Simulation summary

[DFT (r2SCAN)] tetragonal W4Rh5Zn (P4/mmm): absorption of a small sphere in water (400 to 700 nm) = 9.3 μm²/μm³, absorption of a small sphere in water (700 to 1350 nm) = 4.0 μm²/μm³